First-principles data

We ran r²SCAN on an O atom (bonded to 2 Ga and 1 Zn; 3.34 Å from the defect) at an O vacancy holding one H (charge -1; as H on metal; the missing O was bonded to 1 Ga and 3 Zn; nearest metals Zn at 2.0 Å, Ga at 2.0 Å, In at 2.1 Å, Zn at 2.8 Å and Ga at 2.9 Å) in amorphous InGaZnO4 (cooled at 3 K/ps) (remark: not checked against measurements; a learned potential made the glass; metals trap two of the electrons, and in HSE06 such forms are almost never as stable as charge +1; without the cell's charged background, about 0.2 eV higher per unit of positive charge; with the core hole its sign may differ) and found that its initial-state O 1s core-level binding energy shift relative to the O average in the defect-free film is -0.69 eV and its initial-state chemical shift of the O 1s XPS binding energy from the same atom's defect-free value is -0.30 eV.